DFT results

- Ta3VO10 [Amm2], +0.8% biaxial strain in the (001) plane: PBEsol calculated band gap 1.9 eV
- LaFeO$_{3}$ [R$\bar{3}$c, no. 167]: PBE net moment 0.6 μB/atom; vs measured: LaFeO3 (orthorhombic perovskite, Pnma): saturation moment per atom 0.0088 μB (single crystal, in a saturating field, weak ferromagnetic moment of canted antiferromagnet, bulk)
- GeSi3 [P3m1], +1% biaxial strain in the (10-10) plane: LDA volume 20 Å³/atom
- fluorite-type AuAl$_{2}$, uniaxially strained by +0.8% along [001]: r²SCAN+D3(BJ) density of states within about 0.2 eV of the Fermi level 0.295 states/eV per atom, mean Fermi velocity 11.25 10⁵ m/s